Simulation summary

r²SCAN run on Dy2LiO6V(100) surface (Pm, #6) (remark: may be polar) finished: E_surf = 0.91 J/m^2